DFT results

Calculations on L21 Ni2FeGa with r2SCAN yield a Ga 4p orbital occupancy per atom of 2.9 and an E_F-referenced center of mass of the occupied Ga 4p partial DOS of -4.19 eV.
Calculations on Cd2P3Cl [C2/c] with r2SCAN yield a Cd 4d orbital occupancy per atom of 10, an occupied Cd 4d band center relative to the valence band maximum of -8.47 eV, a P 3p orbital occupancy per atom of 3.8, a Cl 3p orbital occupancy per atom of 5.7 and an occupied Cl 3p band center relative to the valence band maximum of -3.11 eV.
Calculations on Pd5AgAs [P4/mmm] with r2SCAN yield an As 4p orbital occupancy per atom of 3.3 and an E_F-referenced center of mass of the occupied As 4p partial DOS of -5.30 eV.
Calculations on CrP3O9 [Cc, #9] with r2SCAN+U yield a Cr 3d orbital occupancy per atom of 4.0, an occupied Cr 3d band center relative to the valence band maximum of -2.19 eV, a P 3p orbital occupancy per atom of 1.0, an occupied P 3p band center relative to the valence band maximum of -6.42 eV, an O 2p orbital occupancy per atom of 4.9 and an occupied O 2p band center relative to the valence band maximum of -3.82 eV.
Calculations on Tl2AgCuBr5 [Cmc21, #36] with r2SCAN+U+rVV10 yield a Tl 6s orbital occupancy per atom of 1.9, an E_F-referenced center of mass of the occupied Tl 6s partial DOS of -3.84 eV, a Tl 6p orbital occupancy per atom of 0.9, an Ag 4d orbital occupancy per atom of 9.8, an E_F-referenced center of mass of the occupied Ag 4d partial DOS of -2.58 eV and a Cu 3d orbital occupancy per atom of 9.7.
With r2SCAN+U, we obtain for Na3NiOs2O9 [P-3m1, #164] a Ni 3d orbital occupancy per atom of 8.1, an E_F-referenced center of mass of the occupied Ni 3d partial DOS of -3.93 eV, an Os 5d orbital occupancy per atom of 5.0, an E_F-referenced center of mass of the occupied Os 5d partial DOS of -6.23 eV, an O 2p orbital occupancy per atom of 4.9 and an E_F-referenced center of mass of the occupied O 2p partial DOS of -4.18 eV.
Calculations on AgZn2Ga8 [C2/m] with r2SCAN yield an Ag 4d orbital occupancy per atom of 9.7, an E_F-referenced center of mass of the occupied Ag 4d partial DOS of -5.91 eV, a Zn 3d orbital occupancy per atom of 10, an E_F-referenced center of mass of the occupied Zn 3d partial DOS of -7.88 eV, a Ga 4s orbital occupancy per atom of 1.2 and an E_F-referenced center of mass of the occupied Ga 4s partial DOS of -5.99 eV.
Calculations on LaEuH5 [I41md] with r2SCAN yield a Eu 4f orbital occupancy per atom of 6.8, an E_F-referenced center of mass of the occupied Eu 4f partial DOS of -0.24 eV, a H 1s orbital occupancy per atom of 1.1 and an E_F-referenced center of mass of the occupied H 1s partial DOS of -3.96 eV.
Calculations on Hf6MnGe2 [P-62m, #189] with r2SCAN yield a Hf 5d orbital occupancy per atom of 3.1, an E_F-referenced center of mass of the occupied Hf 5d partial DOS of -1.79 eV, a Mn 3d orbital occupancy per atom of 5.8, an E_F-referenced center of mass of the occupied Mn 3d partial DOS of -2.30 eV, a Ge 4s orbital occupancy per atom of 1.3 and an E_F-referenced center of mass of the occupied Ge 4s partial DOS of -9.00 eV.
Calculations on Cs6Au2O [P21/c, #14] with r2SCAN yield a Cs 5p orbital occupancy per atom of 5.9, an E_F-referenced center of mass of the occupied Cs 5p partial DOS of -10.64 eV, an Au 5d orbital occupancy per atom of 9.9, an E_F-referenced center of mass of the occupied Au 5d partial DOS of -4.17 eV, an O 2p orbital occupancy per atom of 5.4 and an E_F-referenced center of mass of the occupied O 2p partial DOS of -2.08 eV.
Calculations on ordered SnTe0.5Se1.5 [Pmn21, #31] with r2SCAN+rVV10 yield a Sn 5s orbital occupancy per atom of 1.3, an E_F-referenced center of mass of the occupied Sn 5s partial DOS of -7.79 eV, a Sn 5p orbital occupancy per atom of 2.1, a Te 5s orbital occupancy per atom of 1.8, an E_F-referenced center of mass of the occupied Te 5s partial DOS of -10.64 eV and a Te 5p orbital occupancy per atom of 4.2.
With r2SCAN+rVV10, we obtain for Tl3UTe4 [P2/c] a Te 5s orbital occupancy per atom of 1.7, an occupied Te 5s band center relative to the valence band maximum of -10.51 eV, a Te 5p orbital occupancy per atom of 4.2 and an occupied Te 5p band center relative to the valence band maximum of -1.94 eV.
With r2SCAN, we obtain for GdCo2B2 [I4/mmm, #139] a Gd 5d orbital occupancy per atom of 2.1, an E_F-referenced center of mass of the occupied Gd 5d partial DOS of -3.18 eV, a Gd 4f orbital occupancy per atom of 7.1, an E_F-referenced center of mass of the occupied Gd 4f partial DOS of -4.90 eV, a Co 3d orbital occupancy per atom of 7.8 and an E_F-referenced center of mass of the occupied Co 3d partial DOS of -2.39 eV.
Calculations on SrVSi2O6 [C2/c, #15] with r2SCAN+U yield a V 3d orbital occupancy per atom of 3.5, an occupied V 3d band center relative to the valence band maximum of -0.86 eV, a Si 3p orbital occupancy per atom of 0.9, an occupied Si 3p band center relative to the valence band maximum of -7.47 eV, an O 2p orbital occupancy per atom of 5.2 and an occupied O 2p band center relative to the valence band maximum of -5.72 eV.
With r2SCAN, we obtain for Ba2Pt6InAs [R-3m, #166] an In 5p orbital occupancy per atom of 2.4, an E_F-referenced center of mass of the occupied In 5p partial DOS of -3.23 eV, an As 4s orbital occupancy per atom of 1.5, an E_F-referenced center of mass of the occupied As 4s partial DOS of -12.67 eV, an As 4p orbital occupancy per atom of 3.7 and an E_F-referenced center of mass of the occupied As 4p partial DOS of -4.83 eV.
Calculations on C13H12AgN3O3 [P-1, #2] with r2SCAN+rVV10 yield an Ag 4d orbital occupancy per atom of 9.9, an occupied Ag 4d band center relative to the valence band maximum of -1.50 eV, a C 2p orbital occupancy per atom of 2.6, an occupied C 2p band center relative to the valence band maximum of -5.69 eV, an O 2p orbital occupancy per atom of 4.7 and an occupied O 2p band center relative to the valence band maximum of -3.55 eV.
Calculations on PtRh3Te8 [C2/m, #12] with r2SCAN+rVV10 yield a Pt 5d orbital occupancy per atom of 8.9, an E_F-referenced center of mass of the occupied Pt 5d partial DOS of -3.92 eV, a Rh 4d orbital occupancy per atom of 8.4, an E_F-referenced center of mass of the occupied Rh 4d partial DOS of -2.59 eV, a Te 5s orbital occupancy per atom of 1.8 and an E_F-referenced center of mass of the occupied Te 5s partial DOS of -11.52 eV.
With r2SCAN, we obtain for Cr3Pd12Cu [P4/mmm, #123] a Cr 3d orbital occupancy per atom of 4.8, an E_F-referenced center of mass of the occupied Cr 3d partial DOS of -1.85 eV, a Pd 4d orbital occupancy per atom of 9.3, an E_F-referenced center of mass of the occupied Pd 4d partial DOS of -2.78 eV, a Cu 3d orbital occupancy per atom of 9.8 and an E_F-referenced center of mass of the occupied Cu 3d partial DOS of -2.01 eV.
With r2SCAN, we obtain for TlCaZrF7 [Cmcm] a F 2p orbital occupancy per atom of 5.6 and an occupied F 2p band center relative to the valence band maximum of -2.26 eV.
With r2SCAN, we obtain for BaRhPdAl5 [Imm2, #44] an Al 3p orbital occupancy per atom of 2.2 and an E_F-referenced center of mass of the occupied Al 3p partial DOS of -3.03 eV.
Calculations on La2CuGeN [P21/m, #11] with r2SCAN yield a La 5d orbital occupancy per atom of 1.8, an E_F-referenced center of mass of the occupied La 5d partial DOS of -2.46 eV, a La 4f orbital occupancy per atom of 0.2, an E_F-referenced center of mass of the occupied La 4f partial DOS of -2.04 eV, a Cu 3d orbital occupancy per atom of 9.6 and an E_F-referenced center of mass of the occupied Cu 3d partial DOS of -3.41 eV.
With r2SCAN+U+rVV10, we obtain for Fe(H2PO4)2·2H2O [P21/c] a Fe 3d orbital occupancy per atom of 6.2, an occupied Fe 3d band center relative to the valence band maximum of -3.12 eV, a H 1s orbital occupancy per atom of 0.4, an occupied H 1s band center relative to the valence band maximum of -9.13 eV, a P 3p orbital occupancy per atom of 1.1 and an occupied P 3p band center relative to the valence band maximum of -7.38 eV.
Calculations on Eu2TeF2 [I4/mmm] with r2SCAN yield a Te 5p orbital occupancy per atom of 4.6, an occupied Te 5p band center relative to the valence band maximum of -3.23 eV, a F 2p orbital occupancy per atom of 5.5 and an occupied F 2p band center relative to the valence band maximum of -7.62 eV.
With r2SCAN, we obtain for YFeB2 [Pnma, #62] an Y 4d orbital occupancy per atom of 2.1, an E_F-referenced center of mass of the occupied Y 4d partial DOS of -2.76 eV, a Fe 3d orbital occupancy per atom of 6.7, an E_F-referenced center of mass of the occupied Fe 3d partial DOS of -2.34 eV, a B 2p orbital occupancy per atom of 2.6 and an E_F-referenced center of mass of the occupied B 2p partial DOS of -3.79 eV.